First-principles data

- Ti-substituted 3C-SiC (F-43m) at a doping level of 1.5×10²¹ atoms/cm³ (3.12% of Si lattice positions), periodic neutral impurities, r2SCAN lattice of the undoped host, spin-orbit coupling neglected: HSE06 on r2SCAN geometries (remark: not checked against measurements) average energy of the next-to-lowest Ti d-derived level within the conduction band, referenced to the valence-band maximum 4.33 eV, lower band edge of the next-to-lowest Ti d level inside the conduction band, above EV 4.18 eV, upper band edge of the 2nd-lowest Ti d level in the CB above the VB edge 4.41 eV, filling of the second-lowest Ti d level in the conduction band 0.0 %, Ti projection of the second-lowest Ti d-like band in the CB 42 %